DFT (r2SCAN) predicts that wurtzite Ga0.75Sc0.25N with Y on 4.17% of the cation sites (stress-free, one quasi-random Ga34Sc12Y2N48 cell, uniform polarization reversal through the layered hexagonal structure) (remark: not checked against measurements) has an energy barrier for polarization reversal of 254.0 meV per formula unit and an energy offset of the reversed-polarization state from the starting state, without dopant migration of 3.9 meV per formula unit.

DFT (r2SCAN) gives Hf on Si's site next to interstitial H in α-quartz SiO2 [P3221] (net spin 0 μB at charge +1 and 1 μB at charge 0) (remark: one charge is never the lowest (negative U); from an extrapolated curve; such barriers missed their lab check, and real ones can be far lower) a classical barrier for electron capture at charge state +1 (configuration-coordinate diagram) of 0.04 eV.

scalar-relativistic Hartree-Fock predicts that an isolated pair of neutral C and Kr atoms (lowest electronic state found, relative to the separate atoms) (remark: not checked against measurements) has an interaction potential at an internuclear distance of 0.125 Å of 10191.4 eV, an interaction potential at an internuclear distance of 0.15 Å of 7345.2 eV, an interaction potential at an internuclear distance of 0.2 Å of 4227.8 eV, an interaction potential at an internuclear distance of 0.25 Å of 2716.8 eV, an interaction potential at an internuclear distance of 0.3 Å of 1867.4 eV and an interaction potential at an internuclear distance of 0.35 Å of 1293.7 eV.

r²SCAN + Boltzmann transport with a constant mean free path gives CaAuSn intermetallic [Imm2, No. 44] (relaxed using the r2SCAN functional, a the shortest axis and c the longest) (remark: this method missed its lab check; a component's sign depends on the scattering that is assumed; the bands' parts of the mean Hall coefficient nearly cancel, so unequal scattering could change even its sign; so anisotropic that a polycrystal's value can lie far from the mean) an ordinary low-field Hall coefficient RH for B ∥ a at 295 K (negative for electrons) of -5.54 ×10⁻¹⁰ m³/C, an ordinary Hall coefficient R0 at 295 K in a weak field parallel to b (negative for electron-like carriers) of 16.0 ×10⁻¹⁰ m³/C, a normal Hall coefficient at 295 K in a weak magnetic field parallel to c (negative for n-type conduction) of -9.00 ×10⁻¹⁰ m³/C and an orientationally averaged weak-field ordinary Hall coefficient at 295 K of 0.483 ×10⁻¹⁰ m³/C.

ωB97M-V/SMD//B3LYP-D4 with no outer waters gives the formation of [Fe(C₂H₇NO)(H₂O)₄]²⁺ from [Fe(H₂O)₆]²⁺ and C₂H₇NO with release of 2 H₂O in aqueous solution (ligand, in any protonation state: ethanolamine) (remark: this method missed its lab check; the method's mean absolute error on like measurements is 8.1 log units) a log K for binding at 25 °C of 5.7 and a standard Gibbs free energy change for the reaction at 25 °C of -32.3 kJ/mol.

DFT (r2SCAN) predicts that a Ga atom (neighbours O at 1.82, 1.92, 1.94 and 1.95 Å; H at 1.77 Å; nearest metal Ga at 3.10 Å; 1.77 Å from the defect) at interstitial H (charge 0; as H on metal; nearest metals Ga at 1.8 Å, Ga at 2.3 Å, Ga at 2.7 Å, Ga at 3.0 Å and Ga at 3.0 Å) in amorphous Ga2O3 (remark: a learned potential made the glass; this form is never the stable one in HSE06) has a s contribution to the local spin moment in the PAW sphere of -0.005 electrons, a p contribution to the atom's net spin in its projector augmented-wave (PAW) sphere of 0.003 electrons and a d contribution to the atomic spin moment inside the PAW sphere of 0.019 electrons.

rev-vdW-DF2 gives the bond-breaking step CH₃CH(CH₃)OH* → CH₃CH(CH₂)OH* + hydrogen adatom on rhodium (111) with a preadsorbed CO density of 9.9 nm⁻² (simulation cell of 1.01 nm² in the surface plane) a C-H bond length in the transition state (breaking bond) of 1.58 Å, a magnitude of the imaginary vibrational wavenumber at the saddle point, slab kept rigid of 783 cm^-1, a q_Bader(ads) at the TS of 0.20 e and a ZPE correction to the forward barrier of -0.16 eV.

r²SCAN + Boltzmann transport with a constant relaxation time predicts that K₂Ni₁₂As₇ (potassium nickel arsenide) [P-6, No. 174] (crystal structure from r2SCAN) (remark: this method missed its lab check on Hall coefficients for a constant mean free path; the mean Hall coefficient's sign depends on the scattering that is assumed; so anisotropic that a polycrystal's value can lie far from the mean) has an ordinary low-field Hall coefficient RH for B ∥ a at 295 K (negative for electrons) of -2.55 ×10⁻¹⁰ m³/C, a normal Hall coefficient at 295 K in a weak magnetic field parallel to c (negative for n-type conduction) of 5.42 ×10⁻¹⁰ m³/C and an orientationally averaged weak-field ordinary Hall coefficient at 295 K of 0.109 ×10⁻¹⁰ m³/C.

r²SCAN-D4//ωB97X-D3(BJ) predicts that the gas-phase dissociative ionization e⁻ + (CH2SiH3)2 → CH2SiH3⁺ (rearranged) + CH2SiH3 + 2 e⁻ (parent molecule: 1,4-disilabutane) (remark: not checked against measurements) has a thermochemical reaction threshold ΔE(0 K) of 10.32 eV.

optB88-vdW//rev-vdW-DF2 gives PH2 adsorbed on Al-terminated θ-CuAl2(001) (remark: the same calculation in rev-vdW-DF2 missed its lab check) a formation energy referenced to gas-phase PH₃ and H₂ of -0.90 eV.

LAK + Boltzmann transport with a constant mean free path gives W₂NiB₂ (tungsten nickel boride) [Immm, No. 71] (relaxed using the r2SCAN functional, a the shortest axis and c the longest) (remark: not checked against measurements) an orbital contribution to the transverse MR ratio (3-axis avg., B·λ = 100 T·nm) of 3.3 %, an orbital contribution to the transverse MR ratio (3-axis avg., B·λ = 1000 T·nm) of 80 %, a three-axis-averaged longitudinal orbital magnetoresistance at Bλ = 100 T·nm of 1.5 % and a three-axis-averaged longitudinal orbital magnetoresistance at Bλ = 1000 T·nm of 30 %.

DFT (r2SCAN) gives a P-on-O substitution in MgO (magnesium oxide) (ground-state structure at each charge state q) (remark: not checked against measurements) a (0/−) acceptor level above the valence band of 2.49 eV, a pressure derivative of the (0/-1) level position above the valence-band maximum of 24 meV/GPa and a pressure dependence of the (0/-1) level depth below EC, d(EC − ET)/dP of 37 meV/GPa.